Relaxed structures from a DFT study of interstitial C near the interface of SiO2 on 4H-SiC(11-20)

They can include metastable forms and reference structures, such as a clean host or a free molecule. Learned potentials proposed many of the starting structures, and made any amorphous part.

A periodic cell (C81H4O57Si106, charge +1, net moment 1 μB), relaxed in HSE06:
248
Lattice="10.6618 0 0 0 10.0772 0 0.455 0.5969 26.1351" pbc="T T T"
C 8.138 2.109 0.537
C 2.865 2.088 0.602
C 6.47 9.519 0.627
Si 2.931 0.189 0.689
Si 8.172 0.204 0.737
Si 4.605 5.186 0.742
C 4.579 7.074 0.664
C 10.073 7.224 0.72
Si 6.371 7.624 0.691
Si 1.062 2.645 0.785
Si 6.363 2.726 0.788
C 0.969 4.537 0.79
C 6.367 4.598 0.843
Si 9.951 5.332 0.815
C 1.155 9.597 0.817
Si 1.178 7.691 0.887
Si 5.516 0.156 2.194
Si 3.734 2.685 2.213
Si 9.047 2.732 2.156
C 7.303 7.114 2.238
C 3.749 9.622 2.232
C 9.069 9.667 2.25
Si 0.166 0.204 2.297
C 5.496 2.044 2.273
C 0.157 2.069 2.272
C 3.713 4.569 2.258
C 9.059 4.624 2.291
Si 1.941 5.18 2.303
Si 7.28 5.229 2.334
Si 3.758 7.72 2.261
Si 9.072 7.782 2.251
C 1.999 7.072 2.361
C 8.167 2.095 3.73
C 6.406 9.622 3.744
Si 2.848 0.18 3.777
Si 8.17 0.204 3.786
C 2.827 2.07 3.751
Si 1.05 2.697 3.815
Si 6.384 2.691 3.801
C 1.051 4.58 3.826
C 6.381 4.58 3.828
Si 4.611 5.209 3.803
Si 9.943 5.221 3.828
C 4.642 7.107 3.781
C 9.949 7.124 3.782
Si 1.065 7.733 3.844
Si 6.413 7.739 3.786
C 1.07 9.622 3.789
Si 0.168 0.181 5.336
Si 5.501 0.177 5.304
C 0.16 2.071 5.331
C 5.495 2.068 5.323
Si 3.718 2.694 5.31
Si 9.048 2.704 5.308
C 3.718 4.583 5.327
C 9.049 4.59 5.341
C 7.286 7.112 5.319
Si 3.732 7.733 5.322
Si 9.055 7.743 5.329
C 3.727 9.622 5.305
C 9.052 9.634 5.312
Si 1.946 5.214 5.356
Si 7.273 5.216 5.355
C 1.955 7.109 5.352
C 2.823 2.071 6.837
C 8.154 2.076 6.84
C 4.616 7.109 6.846
C 6.383 9.624 6.839
Si 2.83 0.178 6.851
Si 8.157 0.182 6.855
Si 1.047 2.697 6.876
Si 6.378 2.696 6.868
C 1.051 4.585 6.876
C 6.381 4.584 6.874
Si 4.609 5.215 6.868
Si 9.94 5.219 6.876
C 9.945 7.115 6.855
Si 1.058 7.737 6.88
Si 6.389 7.737 6.856
C 1.053 9.625 6.86
C 0.15 2.075 8.406
C 5.483 2.072 8.395
Si 3.707 2.695 8.383
Si 9.038 2.7 8.393
C 3.715 4.583 8.393
C 9.046 4.587 8.396
Si 1.942 5.216 8.414
Si 7.272 5.218 8.407
C 1.947 7.112 8.401
C 7.278 7.112 8.383
Si 3.721 7.734 8.383
Si 9.051 7.739 8.395
C 3.712 9.622 8.38
C 9.041 9.627 8.384
Si 0.154 10.259 8.401
Si 5.486 10.255 8.385
C 2.808 2.067 9.901
C 8.14 2.074 9.923
Si 6.366 2.696 9.942
C 1.051 4.585 9.943
C 6.382 4.585 9.936
Si 4.607 5.213 9.932
Si 9.939 5.218 9.93
C 4.615 7.106 9.898
C 9.946 7.113 9.92
Si 1.054 7.739 9.935
Si 6.389 7.737 9.917
C 1.036 9.63 9.932
C 6.369 9.626 9.917
Si 2.812 10.252 9.921
Si 8.144 10.257 9.922
Si 1.035 2.699 9.956
Si 3.686 2.689 11.434
C 7.3 7.113 11.437
Si 3.722 7.722 11.425
C 5.462 2.075 11.477
C 10.789 2.089 11.508
Si 9.02 2.7 11.465
C 3.714 4.571 11.458
C 9.052 4.588 11.455
Si 1.948 5.219 11.48
Si 7.276 5.216 11.468
C 1.948 7.112 11.457
Si 9.069 7.744 11.459
C 3.696 9.612 11.451
C 9.026 9.631 11.451
Si 5.46 10.261 11.453
Si 10.799 10.268 11.474
C 2.747 2.043 12.904
C 4.666 7.044 12.888
Si 6.399 7.749 12.945
C 8.1 2.056 12.992
Si 6.345 2.696 13.036
C 1.094 4.631 13.045
C 6.393 4.579 13.016
Si 4.613 5.168 13.002
Si 9.964 5.24 12.97
C 9.969 7.122 12.998
Si 1.086 7.754 13.006
C 1.013 9.63 13.002
C 6.319 9.639 12.98
Si 2.778 10.242 12.984
Si 8.098 10.236 12.983
Si 1.031 2.733 13.06
Si 3.581 2.605 14.426
Si 8.991 2.741 14.441
Si 3.864 7.694 14.378
C 9.046 4.62 14.476
Si 7.293 5.309 14.496
C 2.086 7.218 14.52
C 7.272 7.169 14.488
Si 9.032 7.71 14.522
C 3.724 9.536 14.477
C 8.999 9.566 14.46
Si 10.707 10.23 14.502
C 5.368 2.054 14.559
C 10.737 2.05 14.587
C 3.734 4.508 14.577
Si 2.004 5.338 14.59
Si 5.454 10.234 14.566
H 8.506 9.945 15.363
H 2.886 2.093 15.623
O 4.757 7.273 15.711
O 0.972 5.074 15.816
O 9.706 6.931 15.845
O 3.068 9.488 15.784
O 6.206 9.475 15.815
O 5.481 2.703 15.855
O 6.429 5.022 15.854
Si 10.028 5.325 15.908
Si 6.288 7.83 15.939
Si 1.792 8.423 15.944
O 0.572 9.479 15.85
O 8.477 2.348 15.966
O 0.356 2.445 15.974
Si 4.989 4.289 15.98
Si 9.713 2.818 16.934
O 9.624 4.434 17.212
O 1.651 7.631 17.333
O 4.325 4.597 17.409
O 6.9 7.488 17.399
O 9.728 2.083 18.34
Si 1.654 7.775 18.932
Si 7.067 8.114 18.882
Si 4.48 4.261 18.97
O 8.508 8.854 18.986
O 5.763 9.048 19.117
O 3.949 2.787 19.275
O 3.219 8.012 19.271
O 0.535 8.875 19.343
O 6.04 4.309 19.355
O 3.627 10.413 19.636
O 1.307 6.437 19.787
Si 9.295 2.097 19.889
O 3.649 5.283 19.881
Si 4.331 9.009 19.857
Si 9.747 9.18 19.987
O 7.741 2.456 20.071
O 7.042 7.036 20.073
Si 3.256 1.737 20.249
O 1.67 2.003 20.275
O 9.622 0.635 20.444
Si 6.838 3.668 20.601
O 10.11 3.165 20.783
Si 2.374 5.706 20.767
Si 0.945 2.984 21.324
O 7.661 4.862 21.298
O 1.663 4.421 21.427
O 9.62 8.37 21.38
O 4.555 8.642 21.419
Si 6.992 6.308 21.503
O 5.817 3.18 21.73
O 3.695 1.775 21.806
O 2.891 6.652 21.989
O 5.475 6.264 22.077
Si 4.309 7.35 22.356
Si 4.981 2.197 22.659
O 7.819 7.051 22.662
O 1.018 2.318 22.816
Si 8.812 8.293 22.755
O 5.871 0.919 23.036
O 8.003 9.616 23.174
Si 7.18 0.69 23.938
O 4.372 7.863 23.898
O 8.091 2.032 23.961
O 4.535 2.917 24.029
O 9.853 7.961 23.959
O 10.057 3.792 24.089
Si 0.876 3.171 24.167
O 2.237 4.039 24.392
O 7.617 4.569 24.467
O 0.835 9.727 24.717
Si 8.659 3.309 24.771
Si 3.672 3.677 25.134
Si 10.13 8.75 25.301
Si 4.004 8.336 25.383
O 6.53 10.481 25.419
Si 7.796 5.789 25.542
O 7.5 7.418 25.509
O 3.932 9.978 25.541
O 0.776 2.447 25.642
O 4.348 5.097 25.558
O 9.273 10.082 25.584
C 1.397 10.412 25.58
O 9.403 5.637 25.724
O 2.477 7.809 25.702
H 6.043 2.898 25.752
H 1.94 5.536 26.051

A periodic cell (C81H4O57Si106), relaxed in HSE06:
248
Lattice="10.6618 0 0 0 10.0772 0 0.455 0.5969 26.1351" pbc="T T T"
C 8.117 2.1 0.545
C 2.841 2.078 0.603
C 6.452 9.506 0.623
Si 2.851 0.162 0.653
Si 8.154 0.194 0.73
Si 4.588 5.173 0.75
C 4.567 7.055 0.68
Si 6.357 7.608 0.687
C 1.119 9.566 0.737
Si 1.038 2.646 0.79
Si 6.346 2.712 0.791
C 0.956 4.537 0.809
Si 9.934 5.328 0.829
C 10.052 7.193 0.768
C 6.35 4.582 0.85
Si 1.166 7.688 0.901
Si 5.48 0.14 2.179
Si 0.161 0.16 2.228
Si 3.711 2.664 2.204
Si 9.036 2.71 2.155
C 7.285 7.097 2.243
C 3.71 9.615 2.223
C 9.046 9.648 2.249
C 0.141 2.044 2.276
C 5.476 2.029 2.276
C 3.697 4.55 2.266
C 9.04 4.6 2.301
Si 1.927 5.17 2.307
Si 7.265 5.211 2.335
Si 3.738 7.713 2.264
Si 9.057 7.762 2.256
C 1.992 7.052 2.376
C 8.149 2.077 3.734
C 6.383 9.608 3.739
Si 2.823 0.161 3.764
Si 8.152 0.185 3.774
C 2.809 2.053 3.754
Si 1.03 2.674 3.807
Si 6.367 2.673 3.797
C 1.034 4.56 3.832
C 6.363 4.563 3.834
Si 4.594 5.194 3.8
Si 9.927 5.205 3.827
C 4.626 7.093 3.788
C 9.932 7.107 3.798
Si 1.05 7.719 3.84
Si 6.395 7.724 3.782
C 1.046 9.605 3.776
Si 0.15 0.164 5.317
Si 5.482 0.161 5.294
C 0.142 2.054 5.335
C 5.477 2.053 5.326
Si 3.7 2.677 5.303
Si 9.031 2.686 5.302
C 3.703 4.568 5.331
C 9.033 4.573 5.346
C 7.27 7.097 5.322
Si 3.716 7.719 5.319
Si 9.04 7.728 5.329
C 3.707 9.607 5.305
C 9.033 9.618 5.312
Si 1.93 5.198 5.351
Si 7.258 5.201 5.351
C 1.939 7.093 5.357
Si 2.813 0.163 6.844
Si 8.142 0.168 6.847
C 2.808 2.057 6.839
C 8.139 2.061 6.843
C 4.601 7.095 6.849
C 6.367 9.61 6.838
Si 1.031 2.681 6.87
Si 6.362 2.681 6.862
C 1.037 4.57 6.88
C 6.367 4.57 6.876
Si 4.594 5.201 6.864
Si 9.926 5.205 6.872
C 9.931 7.101 6.861
Si 1.044 7.723 6.876
Si 6.375 7.722 6.851
C 1.036 9.611 6.855
C 5.47 2.058 8.396
C 10.799 2.061 8.408
Si 3.693 2.681 8.378
Si 9.025 2.686 8.388
C 3.703 4.57 8.395
C 9.034 4.574 8.398
Si 1.929 5.203 8.41
Si 7.26 5.204 8.403
C 1.934 7.099 8.403
C 7.265 7.099 8.384
Si 3.709 7.721 8.38
Si 9.039 7.726 8.392
C 3.698 9.609 8.38
C 9.028 9.614 8.383
Si 5.473 10.242 8.379
Si 10.803 10.245 8.392
C 2.796 2.054 9.902
C 8.129 2.062 9.923
Si 6.354 2.684 9.938
C 1.04 4.574 9.945
C 6.371 4.573 9.937
Si 4.597 5.201 9.928
Si 9.929 5.206 9.925
C 4.605 7.094 9.9
C 9.936 7.101 9.922
Si 1.044 7.727 9.933
Si 6.378 7.724 9.915
C 1.024 9.618 9.93
C 6.358 9.614 9.917
Si 2.802 10.24 9.916
Si 8.133 10.244 9.917
Si 1.023 2.686 9.951
Si 3.676 2.678 11.431
C 7.292 7.102 11.44
Si 3.714 7.711 11.425
C 9.016 9.62 11.45
Si 5.451 10.25 11.45
C 5.452 2.064 11.477
C 10.78 2.078 11.508
Si 9.011 2.689 11.459
C 3.705 4.56 11.459
C 9.043 4.577 11.454
Si 1.94 5.208 11.477
Si 7.267 5.205 11.464
C 1.94 7.102 11.458
Si 9.061 7.733 11.457
C 3.687 9.601 11.451
Si 10.791 10.257 11.469
C 2.74 2.034 12.906
C 4.66 7.035 12.892
Si 6.392 7.739 12.946
C 8.09 2.046 12.987
Si 6.336 2.686 13.032
C 1.089 4.621 13.046
C 6.386 4.569 13.014
Si 4.606 5.158 13
Si 9.958 5.231 12.966
C 9.964 7.112 12.998
Si 1.082 7.744 13.006
C 1.006 9.619 13
C 6.312 9.629 12.979
Si 2.772 10.232 12.982
Si 8.09 10.226 12.979
Si 1.023 2.723 13.057
Si 3.574 2.596 14.426
Si 8.983 2.732 14.431
Si 3.864 7.685 14.385
C 9.042 4.612 14.47
Si 7.29 5.302 14.491
C 2.083 7.21 14.525
C 7.268 7.161 14.492
Si 9.028 7.701 14.519
C 3.72 9.527 14.476
C 8.993 9.557 14.457
Si 10.701 10.22 14.496
C 5.362 2.045 14.558
C 10.727 2.04 14.581
C 3.73 4.499 14.578
Si 1.999 5.329 14.591
Si 5.449 10.225 14.565
H 8.502 9.935 15.361
H 2.881 2.086 15.625
O 4.761 7.271 15.719
O 6.432 5.01 15.85
O 0.967 5.063 15.816
O 9.703 6.921 15.842
O 0.567 9.473 15.846
O 3.064 9.485 15.782
O 6.204 9.47 15.816
O 5.477 2.694 15.853
Si 10.023 5.314 15.904
Si 1.789 8.418 15.947
O 8.462 2.341 15.951
O 0.341 2.437 15.967
Si 4.99 4.281 15.979
Si 6.294 7.826 15.954
Si 9.694 2.806 16.926
O 9.612 4.423 17.205
O 1.656 7.639 17.342
O 4.343 4.604 17.407
O 6.924 7.497 17.411
O 9.692 2.061 18.321
Si 1.677 7.832 18.941
Si 7.115 8.122 18.902
Si 4.505 4.311 18.979
O 8.546 8.883 18.987
O 5.806 9.045 19.132
O 3.915 2.873 19.314
O 3.235 8.107 19.253
O 0.558 8.935 19.331
O 6.066 4.324 19.359
O 3.744 10.49 19.639
O 3.712 5.398 19.845
O 1.347 6.504 19.811
Si 9.3 2.127 19.883
Si 4.374 9.054 19.872
Si 9.776 9.223 20.003
O 7.749 2.477 20.09
O 7.128 7.057 20.103
Si 3.272 1.776 20.275
O 1.679 1.985 20.274
O 9.637 0.677 20.459
Si 6.847 3.69 20.624
O 10.144 3.23 20.696
Si 2.429 5.749 20.758
Si 0.961 3.018 21.288
O 1.734 4.429 21.345
O 7.691 4.869 21.314
O 9.675 8.412 21.389
O 4.574 8.668 21.427
Si 7.087 6.34 21.546
O 5.814 3.206 21.74
O 3.697 1.811 21.829
O 2.958 6.653 21.999
O 5.569 6.335 22.115
Si 4.359 7.379 22.38
Si 4.991 2.211 22.683
O 7.978 7.031 22.69
O 0.98 2.387 22.773
Si 8.911 8.331 22.799
O 5.888 0.93 23.027
O 7.995 9.601 23.158
Si 7.192 0.68 23.942
O 4.392 7.874 23.918
O 8.087 2.031 23.957
O 10.001 8.111 23.973
O 4.558 2.93 24.05
O 10.034 3.793 24.068
Si 0.856 3.156 24.178
O 2.235 4.019 24.374
O 7.598 4.559 24.474
O 1.617 10.478 24.463
Si 8.656 3.305 24.775
Si 3.651 3.665 25.143
Si 3.994 8.335 25.403
Si 10.256 8.843 25.376
C 1.096 9.984 25.436
O 6.529 10.473 25.413
Si 7.782 5.777 25.549
O 7.47 7.398 25.501
O 4.327 5.089 25.568
O 3.983 9.96 25.574
O 9.235 10.103 25.561
O 0.717 2.524 25.673
O 9.388 5.623 25.733
O 2.475 7.783 25.715
H 6.026 2.881 25.76
H 1.923 5.532 26.067

A periodic cell (C81H4O57Si106, charge -1, net moment 1 μB), relaxed in HSE06:
248
Lattice="10.6618 0 0 0 10.0772 0 0.455 0.5969 26.1351" pbc="T T T"
C 8.087 2.066 0.57
C 6.401 9.47 0.649
Si 2.825 0.156 0.68
Si 8.108 0.175 0.723
C 2.845 2.055 0.655
Si 4.571 5.146 0.711
C 4.564 7.043 0.661
C 10.051 7.216 0.735
Si 6.363 7.573 0.683
Si 1.039 2.687 0.85
Si 6.336 2.689 0.802
C 0.989 4.567 0.825
C 6.353 4.561 0.825
Si 9.963 5.34 0.792
C 1.103 9.593 0.756
Si 1.165 7.728 0.859
Si 9.044 2.708 2.147
Si 5.463 0.132 2.189
Si 0.161 0.2 2.242
Si 3.711 2.661 2.222
C 7.291 7.086 2.245
Si 9.067 7.765 2.233
C 3.701 9.606 2.237
C 9.041 9.652 2.235
C 5.471 2.022 2.301
C 3.708 4.551 2.267
C 9.049 4.608 2.276
Si 1.942 5.196 2.306
Si 7.27 5.203 2.315
Si 3.735 7.708 2.253
C 0.145 2.077 2.354
C 1.987 7.073 2.361
C 8.152 2.083 3.744
C 6.384 9.608 3.746
Si 2.816 0.167 3.771
Si 8.153 0.192 3.762
C 2.811 2.06 3.781
Si 1.034 2.693 3.843
Si 6.372 2.674 3.801
C 1.045 4.579 3.84
C 6.372 4.565 3.83
Si 4.603 5.197 3.791
Si 9.933 5.213 3.808
C 4.63 7.095 3.786
C 9.936 7.115 3.791
Si 1.054 7.733 3.827
Si 6.4 7.724 3.773
C 1.041 9.617 3.794
Si 0.154 0.176 5.323
Si 5.487 0.167 5.293
C 5.483 2.059 5.338
Si 3.707 2.685 5.31
Si 9.037 2.695 5.301
C 3.711 4.577 5.333
C 9.041 4.583 5.341
Si 1.938 5.214 5.349
Si 7.267 5.208 5.341
C 7.276 7.104 5.322
Si 3.722 7.727 5.312
Si 9.046 7.737 5.317
C 3.712 9.615 5.312
C 9.036 9.628 5.312
C 0.147 2.067 5.368
C 1.945 7.107 5.356
Si 2.819 0.174 6.845
Si 8.148 0.178 6.843
Si 6.382 7.732 6.847
C 6.374 9.62 6.843
C 2.815 2.068 6.853
C 8.145 2.072 6.85
Si 1.038 2.694 6.882
Si 6.37 2.691 6.863
C 1.046 4.584 6.886
C 6.376 4.581 6.876
Si 4.603 5.212 6.859
Si 9.934 5.216 6.863
C 4.609 7.106 6.851
C 9.937 7.112 6.859
Si 1.052 7.736 6.871
C 1.042 9.623 6.865
C 5.478 2.071 8.403
C 10.806 2.075 8.422
Si 3.701 2.694 8.382
Si 9.033 2.699 8.388
C 3.712 4.583 8.399
C 9.043 4.587 8.397
Si 1.938 5.218 8.409
Si 7.269 5.217 8.398
C 1.942 7.113 8.405
C 7.274 7.112 8.386
Si 3.718 7.733 8.377
Si 9.047 7.739 8.387
C 3.706 9.621 8.385
C 9.035 9.627 8.385
Si 0.149 10.259 8.394
Si 5.481 10.254 8.379
C 2.805 2.07 9.91
C 8.137 2.077 9.927
Si 6.362 2.699 9.938
C 1.05 4.589 9.949
C 6.38 4.588 9.938
Si 4.606 5.216 9.927
Si 9.938 5.221 9.922
C 4.614 7.109 9.903
C 9.944 7.116 9.923
Si 1.053 7.742 9.931
Si 6.387 7.739 9.914
C 1.033 9.633 9.935
C 6.366 9.629 9.92
Si 2.81 10.254 9.917
Si 8.142 10.259 9.915
Si 1.032 2.701 9.954
Si 3.686 2.695 11.434
C 7.301 7.119 11.443
Si 3.724 7.728 11.425
Si 5.46 10.266 11.449
C 5.461 2.081 11.481
C 10.789 2.095 11.511
Si 9.019 2.705 11.458
C 3.715 4.577 11.463
C 9.053 4.594 11.455
Si 1.95 5.225 11.477
Si 7.277 5.222 11.463
C 1.95 7.118 11.46
Si 9.071 7.75 11.455
C 3.697 9.618 11.454
C 9.025 9.637 11.451
Si 10.8 10.273 11.469
C 2.75 2.053 12.91
C 4.669 7.053 12.895
Si 6.402 7.757 12.95
C 8.098 2.064 12.987
Si 6.345 2.705 13.032
C 1.099 4.64 13.048
C 6.396 4.588 13.017
Si 4.615 5.176 13.003
Si 9.968 5.249 12.965
C 9.973 7.131 12.999
Si 1.092 7.762 13.006
C 1.017 9.637 13
C 6.322 9.648 12.98
Si 8.099 10.244 12.978
Si 2.782 10.251 12.981
Si 1.033 2.742 13.054
Si 3.584 2.618 14.43
Si 8.994 2.753 14.426
Si 3.874 7.706 14.387
C 9.051 4.633 14.469
Si 7.3 5.323 14.493
C 2.093 7.232 14.526
C 7.276 7.183 14.499
Si 9.037 7.72 14.52
C 3.73 9.548 14.475
C 9.003 9.576 14.457
Si 10.71 10.241 14.492
C 5.371 2.066 14.558
C 10.738 2.061 14.571
C 3.74 4.52 14.584
Si 2.009 5.351 14.593
Si 5.459 10.247 14.563
H 8.514 9.956 15.361
H 2.894 2.107 15.629
O 4.771 7.295 15.721
O 0.976 5.088 15.817
O 9.711 6.94 15.843
O 0.578 9.497 15.842
O 3.074 9.508 15.781
O 6.213 9.496 15.815
O 8.478 2.357 15.945
O 5.49 2.715 15.853
O 6.444 5.031 15.851
Si 10.032 5.333 15.905
Si 1.799 8.442 15.949
O 0.358 2.463 15.951
Si 5.002 4.302 15.988
Si 6.302 7.853 15.966
Si 9.714 2.82 16.919
O 9.622 4.436 17.201
O 1.664 7.668 17.342
O 4.371 4.63 17.42
O 6.92 7.541 17.429
O 9.732 2.053 18.295
Si 1.697 7.852 18.945
Si 7.112 8.183 18.921
Si 4.538 4.282 18.986
O 8.55 8.936 18.983
O 5.797 9.115 19.131
O 4.151 2.754 19.226
O 3.277 8.069 19.233
O 0.575 8.959 19.33
O 6.079 4.417 19.411
O 3.592 10.45 19.689
O 1.353 6.531 19.805
Si 9.333 2.165 19.859
O 3.624 5.249 19.868
Si 4.36 9.073 19.876
O 7.775 2.522 20.006
Si 9.79 9.262 20.002
O 1.767 2.271 20.117
O 7.134 7.119 20.122
Si 3.303 1.834 20.23
O 9.672 0.719 20.447
O 10.155 3.29 20.642
Si 6.884 3.705 20.627
Si 2.399 5.762 20.786
Si 0.969 3.099 21.278
O 7.728 4.891 21.303
O 9.664 8.449 21.378
O 4.609 8.68 21.417
O 1.624 4.557 21.47
Si 7.121 6.356 21.55
O 3.72 1.906 21.78
O 5.923 3.138 21.762
O 2.996 6.694 21.97
O 5.602 6.35 22.12
Si 4.393 7.398 22.377
O 1.046 2.273 22.611
Si 5.013 2.193 22.686
O 8.038 7.008 22.694
Si 8.916 8.349 22.802
O 5.77 0.82 23.028
O 7.911 9.559 23.129
O 4.41 7.895 23.911
Si 7.071 0.582 23.965
O 7.855 1.974 24.022
O 10.046 3.281 24.019
O 10.031 8.197 23.953
O 4.642 2.921 24.064
Si 0.882 2.537 24.25
O 2.199 3.612 24.42
O 1.265 0.86 24.488
O 7.679 4.501 24.456
Si 8.647 3.168 24.774
Si 3.637 3.554 25.153
Si 3.982 8.351 25.394
Si 10.253 8.942 25.366
O 6.412 10.338 25.433
Si 7.838 5.721 25.529
O 7.5 7.347 25.513
O 3.891 9.977 25.546
O 9.049 10.044 25.517
C 0.955 10.14 25.518
O 4.265 5.029 25.564
O 9.453 5.569 25.682
O 2.484 7.767 25.703
H 6.008 2.837 25.788
O 0.547 2.597 25.918
H 1.962 5.517 26.065

A periodic cell (C81H4O57Si106, charge -2), relaxed in HSE06:
248
Lattice="10.6618 0 0 0 10.0772 0 0.455 0.5969 26.1351" pbc="T T T"
C 8.091 2.059 0.56
Si 2.812 0.145 0.676
Si 8.126 0.156 0.684
C 2.843 2.055 0.654
Si 4.569 5.149 0.708
C 4.566 7.047 0.664
C 10.029 7.224 0.735
Si 6.361 7.581 0.685
C 6.387 9.48 0.666
Si 6.34 2.682 0.8
C 0.987 4.578 0.831
C 6.352 4.556 0.826
Si 9.962 5.357 0.789
Si 1.145 7.763 0.783
C 1.111 9.6 0.79
Si 1.04 2.699 0.86
Si 9.044 2.71 2.138
Si 5.459 0.134 2.192
Si 0.172 0.206 2.25
Si 3.708 2.663 2.216
C 7.286 7.088 2.247
Si 3.716 7.716 2.243
Si 9.068 7.767 2.232
C 3.699 9.613 2.242
C 9.048 9.652 2.222
C 5.47 2.026 2.303
C 3.703 4.556 2.265
C 9.045 4.611 2.273
Si 1.937 5.216 2.299
Si 7.269 5.206 2.311
C 1.967 7.086 2.335
C 0.14 2.086 2.362
Si 8.154 0.19 3.747
C 8.151 2.085 3.742
C 6.382 9.61 3.749
Si 2.809 0.17 3.766
C 2.809 2.064 3.782
Si 1.031 2.699 3.841
Si 6.372 2.676 3.796
C 1.043 4.584 3.841
C 6.369 4.568 3.83
Si 4.599 5.202 3.784
Si 9.931 5.217 3.801
C 4.62 7.099 3.784
C 9.933 7.117 3.795
Si 1.051 7.738 3.808
Si 6.393 7.728 3.765
C 1.037 9.62 3.816
Si 0.151 0.176 5.327
Si 5.486 0.169 5.289
C 5.482 2.062 5.339
Si 3.705 2.688 5.305
Si 9.037 2.696 5.294
C 3.709 4.579 5.334
C 9.039 4.585 5.341
Si 1.935 5.219 5.343
Si 7.265 5.212 5.335
C 7.271 7.107 5.323
Si 3.716 7.731 5.306
Si 9.045 7.742 5.31
C 3.71 9.618 5.315
C 9.032 9.632 5.313
C 0.146 2.069 5.372
C 1.942 7.111 5.352
Si 2.816 0.174 6.842
Si 8.147 0.18 6.837
Si 6.38 7.735 6.842
C 6.371 9.622 6.846
C 2.814 2.07 6.855
C 8.144 2.075 6.851
Si 1.037 2.697 6.878
Si 6.369 2.693 6.858
C 1.045 4.587 6.887
C 6.374 4.583 6.877
Si 4.6 5.214 6.853
Si 9.932 5.22 6.857
C 4.606 7.108 6.851
C 9.934 7.116 6.862
Si 1.049 7.74 6.863
C 1.039 9.626 6.876
C 5.477 2.073 8.405
C 10.806 2.077 8.425
Si 3.7 2.696 8.378
Si 9.032 2.7 8.383
C 3.711 4.585 8.4
C 9.041 4.589 8.398
Si 1.936 5.221 8.404
Si 7.267 5.219 8.393
C 1.94 7.115 8.406
C 7.271 7.114 8.387
Si 3.715 7.736 8.372
Si 9.046 7.742 8.383
C 3.705 9.624 8.389
C 9.032 9.63 8.389
Si 0.148 10.26 8.395
Si 5.48 10.255 8.376
C 2.804 2.071 9.912
C 8.136 2.079 9.928
Si 6.362 2.7 9.935
C 1.049 4.591 9.95
C 6.38 4.59 9.939
Si 4.605 5.218 9.924
Si 9.936 5.223 9.918
C 4.612 7.111 9.904
C 9.943 7.118 9.924
Si 1.052 7.744 9.927
Si 6.386 7.741 9.91
C 1.031 9.635 9.941
C 6.365 9.63 9.922
Si 2.809 10.255 9.915
Si 8.141 10.26 9.913
Si 1.031 2.703 9.951
Si 3.685 2.696 11.431
C 7.3 7.12 11.444
Si 3.724 7.729 11.423
Si 5.46 10.267 11.447
C 5.46 2.082 11.482
C 10.789 2.096 11.513
Si 9.019 2.707 11.456
C 3.715 4.579 11.464
C 9.053 4.595 11.456
Si 1.949 5.227 11.474
Si 7.276 5.224 11.46
C 1.949 7.12 11.461
Si 9.07 7.752 11.453
C 3.696 9.619 11.457
C 9.024 9.639 11.454
Si 10.8 10.274 11.469
C 2.75 2.054 12.912
C 4.669 7.054 12.896
Si 6.402 7.758 12.948
C 8.098 2.065 12.989
Si 6.345 2.706 13.03
C 1.099 4.641 13.048
C 6.396 4.59 13.017
Si 4.615 5.177 13.002
Si 9.968 5.25 12.963
C 9.973 7.132 13
Si 1.093 7.763 13.005
C 1.016 9.638 13.003
C 6.321 9.649 12.982
Si 8.1 10.245 12.979
Si 2.781 10.251 12.981
Si 1.033 2.743 13.051
Si 3.586 2.619 14.429
Si 8.995 2.753 14.427
Si 3.875 7.707 14.387
C 9.052 4.633 14.469
Si 7.3 5.323 14.491
C 2.094 7.233 14.527
C 7.276 7.184 14.499
Si 9.037 7.72 14.519
C 3.729 9.549 14.476
C 9.003 9.577 14.46
Si 10.711 10.24 14.493
C 5.372 2.067 14.556
C 10.739 2.061 14.57
C 3.742 4.521 14.587
Si 2.01 5.351 14.591
Si 5.459 10.247 14.562
H 8.515 9.955 15.365
H 2.904 2.108 15.634
O 4.772 7.298 15.723
O 0.977 5.09 15.817
O 9.711 6.94 15.844
O 0.579 9.498 15.845
O 3.075 9.509 15.784
O 6.212 9.498 15.815
O 8.483 2.358 15.947
O 0.362 2.466 15.948
O 5.495 2.714 15.852
O 6.446 5.031 15.851
Si 10.032 5.333 15.904
Si 5.005 4.3 15.992
Si 6.305 7.855 15.968
Si 1.801 8.442 15.952
Si 9.721 2.82 16.92
O 9.625 4.437 17.2
O 1.67 7.664 17.342
O 4.38 4.62 17.427
O 6.928 7.543 17.428
O 9.751 2.051 18.293
Si 1.71 7.849 18.948
Si 7.125 8.18 18.925
Si 4.55 4.27 18.995
O 8.563 8.935 18.979
O 5.808 9.111 19.129
O 4.175 2.739 19.23
O 3.292 8.065 19.224
O 0.586 8.955 19.325
O 6.09 4.411 19.42
O 3.598 10.442 19.685
O 1.369 6.528 19.808
Si 9.351 2.163 19.861
O 3.626 5.233 19.868
Si 4.37 9.07 19.877
O 7.794 2.524 19.992
Si 9.801 9.255 20.007
O 1.796 2.281 20.123
O 7.153 7.11 20.118
Si 3.326 1.826 20.244
O 9.688 0.715 20.44
O 10.179 3.287 20.635
Si 6.898 3.694 20.636
Si 2.411 5.756 20.796
Si 0.986 3.093 21.293
O 7.744 4.884 21.298
O 9.677 8.439 21.374
O 4.622 8.675 21.413
O 1.627 4.56 21.479
Si 7.145 6.351 21.554
O 3.756 1.884 21.786
O 5.948 3.112 21.767
O 3.019 6.692 21.967
O 5.622 6.351 22.111
Si 4.415 7.398 22.385
O 1.064 2.256 22.61
Si 5.043 2.17 22.712
O 8.071 6.994 22.689
Si 8.931 8.352 22.81
O 5.791 0.804 23.066
O 7.886 9.544 23.071
O 4.439 7.894 23.91
Si 7.107 0.549 24.006
O 7.851 1.97 24.024
O 10.044 3.259 23.992
O 10.037 8.233 23.958
O 4.655 2.933 24.063
Si 0.882 2.512 24.265
O 2.206 3.6 24.406
O 1.248 0.873 24.53
O 7.682 4.498 24.452
Si 8.654 3.163 24.769
Si 3.635 3.551 25.152
Si 3.987 8.352 25.394
Si 10.222 9.003 25.388
O 8.872 9.981 25.424
Si 7.837 5.717 25.531
O 7.483 7.338 25.512
O 3.881 9.975 25.534
O 6.373 10.351 25.458
O 4.267 5.028 25.562
C 0.854 10.175 25.613
O 9.452 5.562 25.682
O 2.509 7.732 25.686
H 6.002 2.836 25.791
O 0.531 2.664 25.921
H 1.961 5.524 26.071
